Q: What does HSE06 hybrid DFT give for yttrium on the hafnium site next to carbon on the oxygen site in orthorhombic HfO2 (space group Pca21, no. 29) (charge 0, spin 1/2, on the O site with 4 Hf at a mean 2.18 Å, about C1 symmetry, nucleus: O with 2 Hf at 1.99 to 2.11 Å and 1 Y at 2.26 Å, 2.62 Å from the atom with the most spin) (remark: the electron may be partly the host's own)?
A: The isotropic ¹⁷O hyperfine coupling a is -18.6 MHz, the axial ¹⁷O hyperfine coupling b (A∥ = a + 2b) is -5.53 MHz, the quadrupole coupling eQVzz/h of ¹⁷O is 1.24 MHz, the field-gradient asymmetry η is 0.86, the net spin on the atom (in its Voronoi cell) is 0.037 electrons and the net s spin on the atom (in its PAW sphere) is 0.002 electrons.

Q: What does CCSD(T)//ωB97X-D3(BJ) give for the gas-phase ion-pair formation e⁻ + Ru(MeCp)H → Ru(MeCp)⁺ + H⁻ + e⁻ (remark: not checked against measurements; some of this molecule's thresholds have a large triples correction)?
A: The thermochemical threshold energy at 0 K is 8.10 eV.

Task: estimate the r2SCAN meta-GGA result for Br on O's site in alpha-quartz GeO2 (space group P3121) (remark: this charge state isn't settled).
Answer: distance from the Br atom to its nearest neighbour, O (charge +3) 2.03 Å, displacement of the Br atom from the lattice site (charge +3) 1.54 Å, distance from the Br atom to its nearest neighbour, Ge (charge +1) 2.26 Å, displacement of the Br atom from the lattice site (charge +1) 0.48 Å, distance from the Br atom to its nearest neighbour, Ge (charge 0) 2.24 Å and displacement of the Br atom from the lattice site (charge 0) 0.50 Å

Task: estimate the LAK on r2SCAN geometries result for an O atom (bonded to 1 In and 2 Ga at 1.82 to 2.13 Å) (the 3rd highest in coupling of 3 such) in amorphous indium gallium oxide with an atomic In:Ga ratio of 1:5 (defect-free quenched configuration #8) (remark: such values missed their lab check; a learned potential made the glass).
Answer: quadrupole coupling C_Q of ¹⁷O -4.83 MHz

Q: What does optB88-vdW//rev-vdW-DF2 give for SiH2 adsorbed on Ni-terminated δ-Ni2Si(100) (axes b < a < c) precovered with 2.9 PF3 per nm² (1.05 nm² cell) (remark: the same calculation in rev-vdW-DF2 missed its lab check on clean surfaces; the layer rearranges into a higher form than its reference, and a lower one may exist)?
A: The formation energy (against SiH4(g) and H2(g)) is -0.88 eV and the change in adsorption energy from the clean surface (positive if weaker) is 0.15 eV.

Q: What does RPBE give for Ti diffusion along the Σ5 (210)[001] symmetric tilt grain boundary in fcc Cu (remark: the same calculation in r2SCAN missed its lab check)?
A: The segregation energy from its most stable site in bulk Cu (negative if bound) is -0.29 eV.

Q: What does LAK on r2SCAN geometries give for an O atom (bonded to 2 In and 1 Zn at 1.95 to 2.13 Å) in amorphous indium zinc oxide with an atomic In:Zn ratio of 1:3 (defect-free quenched configuration #6) (remark: such values missed their lab check; a learned potential made the glass)?
A: The quadrupole coupling C_Q of ¹⁷O is 3.63 MHz.

Q: What does r2SCAN-D4/SMD//B3LYP-D4 give for the aqueous cleavage of the Si-Si bond of Si(OH)2-Si on an edge of a ten-atom cage cut from silicon and capped with H, as on a (100) face (a cluster model of silicon) by acid hydrolysis with H3O⁺ (with 3 extra water molecules treated explicitly, 1 mol L⁻¹ etchant, direct pathway involving no adduct) (remark: this method missed its lab check; probably too high, as the hydronium must stay beside the bond)?
A: The Gibbs energy barrier at 25 °C (largest rise from the reactants or any minimum reached first) is 115.9 kJ/mol and the log10 of the Eyring rate per bond in s⁻¹ (25 °C, 1 mol/L of etchant) is -7.5.

Task: estimate the DLPNO-CCSD(T)/CBS//B3LYP-D4 plus ωB97M-V/SMD solvation result for the reaction of H2O2 with Sn(OH)3(OSnF3) in water to give SnF3(OOH) and Sn(OH)4 (un-ionized molecules at 1 M in pure water, without explicit solvation) (remark: checked against only a few measurements).
Answer: Gibbs energy of reaction at 25 °C 29.6 kJ/mol

Task: estimate the DFT-LDA result for layered hexagonal (held flat) ZnO with Al on 8.33% of the cation sites and compensating vacancies on 4.17% of the cation sites (stress-free, one quasi-random Zn42Al4O48 cell).
Answer: lattice constant a 3.360 Å and lattice constant c 4.374 Å

Q: What does LAK on r2SCAN geometries give for an O atom (bonded to 1 Ga and 3 Zn at 1.84 to 2.10 Å) in amorphous gallium zinc oxide with an atomic Ga:Zn ratio of 2:1 (defect-free quenched configuration #6) (remark: such values missed their lab check; a learned potential made the glass)?
A: The quadrupole coupling C_Q of ¹⁷O is -2.47 MHz.

Task: estimate the PBE0-D3(BJ)/SMD//B3LYP-D4 with no outer waters result for the aqueous conversion of [Ba(NO3)(H2O)8]⁺ (capped square antiprismatic, singlet, ligand bound by 1 O) to [Ba(NO3)(H2O)7]⁺ (capped square antiprismatic, singlet, ligand bound by 2 O) (balanced by liquid water; ligand, in any protonation state: nitrate) (remark: not checked against measurements).
Answer: standard Gibbs energy change at 25 °C -13.5 kJ/mol

Q: What does HSE06 on r2SCAN geometries give for a Zn atom (bonded to 3 O; to 4 O without the defect; 1.75 Å from the defect) at an O vacancy holding one H (charge -1; as H on metal; the missing O was bonded to 4 Zn; nearest metals Zn at 1.7 Å, Zn at 1.7 Å, Zn at 1.9 Å, Zn at 2.3 Å and Zn at 3.2 Å) in amorphous indium zinc oxide with an atomic In:Zn ratio of 1:2 (remark: such values missed their lab check; a learned potential made the glass; it may ionize in a larger cell; metals trap two of the electrons, and in HSE06 such forms are almost never as stable as charge +1)?
A: The quadrupole coupling C_Q of ⁶⁷Zn is 12.4 MHz.

Q: What does ωB97M-V/SMD//B3LYP-D4 give for the aqueous cleavage of the Sn-O bond of SnF3-OSi(OH)3 (a cluster model of a silicate of Sn) by water (+3 explicit H2O, pure H2O, hydrolysis) (remark: this method missed its lab check; includes the metal's uptake of water; the metal may hold too few waters; forms with a further bridge, which can be much lower, were left out)?
A: The Gibbs energy of the reactant complex relative to the separated reactants (25 °C) is -130.6 kJ/mol, the Gibbs energy of the transition state relative to the separated reactants (Sn-O breaks, 25 °C) is -69.3 kJ/mol and the Gibbs energy of the product complex relative to the separated reactants (25 °C) is -111.4 kJ/mol.

Q: What does r2SCAN on HSE06 geometries give for sodium on the magnesium site next to gallium on the magnesium site in rock-salt MgO (charge -1, spin 1/2, about C2v symmetry, nucleus: Ga with 6 O at 2.08 to 2.29 Å, part of the defect and with the most spin) (remark: this charge is never the stable one; the sign means little, as η is near 1)?
A: The quadrupole coupling eQVzz/h of ⁶⁹Ga is 4.51 MHz.

Q: What does r2SCAN+rVV10 give for Sn(NMe2)4 adsorbed on GaN(0001), with NH2 on three in four of the top Ga atoms and NH3 on the rest (intact molecule, surface coverage 0.95 nm^-2) (remark: the slab has an unscreened polarization field)?
A: The deformation energy of the surface is 0.02 eV, the deformation energy of the adsorbate is 0.03 eV, the interaction energy of the deformed adsorbate and surface is -0.76 eV and the nonlocal dispersion term of the adsorption energy is -0.53 eV.

Q: What does transition-state theory on r2SCAN+rVV10 give for the reaction Cl* + H* → HCl(g) (recombinative desorption) at facing atoms of two dimer rows (Ge-Cl and Ge-H) on otherwise uncovered germanium (001) surface with 2×1 periodicity (2.56 nm² supercell) (remark: this method missed its lab check on barriers; the products lie above the transition state)?
A: The log10 of the rate constant of crossing the barrier in s⁻¹ (300 °C) is 1.8, the log10 of the rate constant of crossing the barrier in s⁻¹ (400 °C) is 3.6 and the log10 of the rate constant of crossing the barrier in s⁻¹ (500 °C) is 4.8.

Task: estimate the r2SCAN+rVV10 result for the non-polar Pbcn phase of Hf0.25Zr0.75O2 with 3.12% of the cations replaced by Ti (stress-free, Zr24Hf7TiO64 SQS supercell, one configuration).
Answer: mean Bader charge of Ti 2.38 e, mean Bader charge of Zr 2.70 e, mean Bader charge of Hf 2.74 e and mean Bader charge of O -1.35 e

Q: What does HSE06 ΔSCF on r2SCAN+rVV10 geometries give for an F atom (bonded to Ta) of intact adsorbed TaF5 on trimethylsilylated α-cristobalite SiO2(101) (2.4 OSiMe3/nm², 2.4 OH/nm²) (coverage = 0.61/nm2) (remark: its lab check passed, but had no case like this; one of several forms of this termination)?
A: The core-level F 1s binding energy (from the vacuum level of the adsorbate-free surface, calibrated to one measured line) is 691.53 eV.

Task: estimate the G0W0@ωB97X-D3(BJ)//ωB97X-D3(BJ) result for gaseous Mo(CNMe) (name: (methyl isocyanide)molybdenum) (remark: not checked against measurements; a ground state's spin is unsure).
Answer: binding energy of occupied level 1 (counted from the highest, with levels of like energy grouped) 6.3 eV, binding energy of occupied level 2 (counted from the highest, with levels of like energy grouped) 7.2 eV, binding energy of occupied level 3 (counted from the highest, with levels of like energy grouped) 7.7 eV, binding energy of occupied level 4 (counted from the highest, with levels of like energy grouped) 7.9 eV, binding energy of occupied level 5 (counted from the highest, with levels of like energy grouped) 10.9 eV and binding energy of occupied level 6 (counted from the highest, with levels of like energy grouped) 10.9 eV

Q: What does HSE06 on r2SCAN geometries give for a Ga atom (bonded to 4 O; to 5 O without the defect; 3.06 Å from the defect) at interstitial H (charge -1; as a hydroxyl; nearest metals Ga at 2.3 Å, Zn at 2.5 Å, In at 2.6 Å, Ga at 3.1 Å and In at 3.1 Å) in amorphous In-Ga-Zn oxide (In:Ga:Zn = 2:3:1) (remark: such values missed their lab check; a learned potential made the glass; metals trap two of the electrons, and in HSE06 such forms are almost never as stable as charge +1; includes a lasting rearrangement of the glass; the sign means little, as η is near 1)?
A: The quadrupole coupling C_Q of ⁷¹Ga is 9.3 MHz.

Task: estimate the PBE0-D3(BJ)//ωB97X-D3(BJ) result for the reactant complex of the gas-phase protolysis Sb(N(CH3)2)3 + CH3OH → Sb(N(CH3)2)2(CH3O) + HN(CH3)2 (singlet) (remark: not checked against measurements).
Answer: enthalpy at 298 K relative to the separated reactants -27.4 kJ/mol

Q: What does RPBE + harmonic transition-state theory on rescaled r2SCAN geometries and vibrations give for diffusion of interstitial boron in trigonal NTa2 (space group P-31m, no. 162) (B replacing N at rest, the N atom expelled, D along [001] (slowest direction)) (remark: not checked against measurements; the lowest interstitial has a host atom off its site, which may take a high barrier to reach; in the undisturbed crystal it would dissolve less, bind to vacancies more strongly and perhaps move faster; reaching this path from the most stable site may cost more)?
A: The log10 of the diffusivity in m²/s (100 °C) is -51.4, the log10 of the diffusivity in m²/s (400 °C) is -31.1, the log10 of the diffusivity in m²/s (800 °C) is -21.7, the activation energy of diffusion (Arrhenius slope at 400 °C) is 3.37 eV and the log10 of the diffusion prefactor D0 in m²/s (400 °C) is -5.8.

Q: What does transition-state theory on RPBE//r2SCAN+rVV10 give for the reaction O-H* + O-AlMeCl* → (O)2AlCl* + CH4 (later ligand exchange; following O-H* + AlMe2Cl → O-AlMeCl* + CH4; the grafted Al is bonded to one O and one OH of the surface) on hydroxylated hexagonal La2O3(0001) at a coverage of 10.0 OH per nm² (1.20 nm² supercell) (remark: r2SCAN+rVV10 missed its lab check on barriers)?
A: The log10 of the rate constant of crossing the barrier in s⁻¹ (100 °C) is -8.2, the log10 of the rate constant of crossing the barrier in s⁻¹ (200 °C) is -3.7, the log10 of the rate constant of crossing the barrier in s⁻¹ (300 °C) is -0.8 and the log10 of the rate constant of crossing the barrier in s⁻¹ (400 °C) is 1.2.

Task: estimate the DFT (PBEsol) result for the step running along [01-1] that results from misorientation towards (111) on the (211) surface of cubic W (space group Im-3m, no. 229) (obtained from the unreconstructed stepped (433) surface with single-layer steps and 6.4 Å terraces).
Answer: lowering of the step energy by relaxation (per period) 194 meV, number of missing neighbours per period (within 3.28 Å, beyond the terraces') 1.33, step period 4.46 Å and step height 1.29 Å

Task: estimate the ωB97M-V//r2SCAN+rVV10 result for a neutral B atom on In's site in (2×4) mixed-dimer phase of the bare InP(001) surface (2.77 nm² supercell) (remark: r2SCAN+rVV10 missed its lab check; includes a rearrangement of the surface).
Answer: segregation energy from the sixth atomic layer to the second atomic layer (a fourfold site next to one cation) (negative if favourable) -0.34 eV

Q: What does LAK on r2SCAN geometries give for an O atom (bonded to 2 In and 2 Ga; 3.86 Å from the defect) at interstitial H (charge +1; as a hydroxyl; nearest metals Ga at 2.4 Å, Zn at 2.4 Å, Ga at 2.9 Å, Zn at 3.0 Å and In at 3.3 Å) in amorphous 2:1:2 indium-gallium-zinc oxide (remark: such values missed their lab check; a learned potential made the glass)?
A: The quadrupole coupling C_Q of ¹⁷O is 1.75 MHz.

Task: estimate the HSE06 hybrid DFT result for Sn on Ga's site next to Zn on Ga's site in zinc-blende GaAs (space group F-43m) (in its lowest form at each charge).
Answer: change in formation energy at a hydrostatic volume change of -1.5% (charge 0) 70 meV, change in formation energy at a hydrostatic volume change of +1.5% (charge 0) -68 meV, change in formation energy at -2% biaxial strain in the (001) plane in the most favourable orientation (charge 0) 102 meV, change in formation energy at +2% biaxial strain in the (001) plane in the most favourable orientation (charge 0) -109 meV, change in formation energy at -1% strain under uniaxial stress along [110] in the most favourable orientation (charge 0) 24 meV and change in formation energy at +1% strain under uniaxial stress along [110] in the most favourable orientation (charge 0) -27 meV

Task: estimate the r2SCAN meta-GGA result for C-site Ge at a full 60° dislocation in cubic C (space group Fd-3m, no. 227) (Burgers vector 1/2⟨110⟩, line along ⟨110⟩, glide plane (111), core structure: glide set, with a 5/7 ring and its core atoms paired along the line, one defect per 10.1 Å of line).
Answer: distance from Ge to its nearest atom (at the core, charge 0) 1.81 Å, Löwdin charge of Ge (at the core, charge 0) 0.95 e, distance of its best site from the core's centre (charge 0) 1.7 Å and excess Voronoi volume of its best site in the clean core (charge 0) 23.7 %

Q: What does r2SCAN with HSE06 band edges give for cadmium on the zirconium site in ordered Hf0.5Zr0.5O2 (space group P21, no. 4) (atomically ordered alloy) (remark: may be too deep; a charge may not be stable; the host's gap may be too narrow; the carriers probably lie mostly on the host's atoms)?
A: The transition level above valence band (0/-1) is 1.03 eV, the transition level below conduction band (0/-1) is 4.68 eV, the transition level above valence band (-1/-2) is 1.11 eV and the transition level below conduction band (-1/-2) is 4.59 eV.

Q: What does B2GP-PLYP-D3(BJ)//ωB97X-D3(BJ) give for the gas-phase dissociative ionization e⁻ + Ti(NCO)(NMe2)3 → Ti(NMe2)3⁺ + NCO + 2 e⁻ (remark: not checked against measurements)?
A: The thermochemical threshold energy at 0 K is 10.63 eV.

Q: What does LAK with a full core hole on r2SCAN geometries give for an O atom (of a hydroxyl; neighbours Ga at 1.94 Å (which has 4 O), Zn at 2.19 Å (4 O), Zn at 2.21 Å (4 O); H at 0.989 Å; 0.99 Å from the defect) at interstitial H (charge +1; as a hydroxyl; nearest metals Ga at 2.4 Å, Ga at 2.6 Å, Zn at 2.7 Å, Zn at 2.9 Å and In at 3.2 Å) in low-density amorphous structure of InGaZnO4 at 4.75 grams per cubic centimetre (remark: such values missed their lab check; a learned potential made the glass)?
A: The shift of the onset of the O K-edge absorption (relative to the same atom without the defect) is 2.25 eV and the shift of the centroid of the O K-edge absorption (relative to the same atom without the defect) is 0.79 eV.